According to r²SCAN+rVV10, one CO molecule in organosilicate glass (SiCOH) with CH3/Si = 1/3 (Si30C10O55H30 model) (closest guest–host pair O···H at 2.41 Å, in one cell's bottleneck centred 1.69 Å from the nearest atom of the glass without the guest) (remark: not checked against measurements; the glass is a bond-switching model; a lower site may be missing) has a barrier to diffusion (highest point of the easiest path through the glass, relative to the lowest site) of 0.66 eV.

According to r²SCAN on r²SCAN+rVV10 geometries, one H2 molecule in a-Al2SiO5 (remark: not checked against measurements; a learned potential made the glass; in some cells counted from a lower form of the glass) has a barrier to diffusion (highest point of the easiest path through the glass, relative to the lowest site, median over 5 cells) of 1.29 eV.

According to rev-vdW-DF2 on r²SCAN+rVV10 geometries, one CH4 molecule in amorphous SiBCN with 8% H (modelled as Si28B24N54C8H10) (at one cell's bottleneck, in a ring of 8 Si, 3 B and 11 N atoms, centred 1.61 Å from the nearest atom of the undisturbed glass, closest contact H to H 1.89 Å) (remark: not checked against measurements; the glass is a bond-switching model; for the intact gas, which may also react with the glass; counted from a lower form of the glass) has a barrier to diffusion (highest point of the easiest path through the glass, relative to the lowest site) of 2.40 eV.

At the rev-vdW-DF2 on r²SCAN+rVV10 geometries level, one Ne atom in a-AlN (at the diffusion-path bottleneck for a single cell, surrounding ring of 4 Al and 4 N, nearest atom of the undisturbed glass 1.85 Å from the centre, closest gas–glass pair Ne–Al at 1.99 Å) (remark: not checked against measurements; a learned potential made the glass; bonds of the glass change; counted from a lower form of the glass) shows a barrier to diffusion (highest point of the easiest path through the glass, relative to the lowest site) of 2.83 eV.

According to rev-vdW-DF2 on r²SCAN+rVV10 geometries, one triplet O2 molecule in normal-density amorphous SiO2 generated by bond switching (remark: the same calculation in r2SCAN+rVV10 missed its lab check on average over such films; the glass is a bond-switching model; the search can miss sites where the gas takes an electron or reacts; in some cells a structure isn't fully relaxed) has a barrier to diffusion (highest point of the easiest path through the glass, relative to the lowest site, median over 5 cells) of 0.78 eV.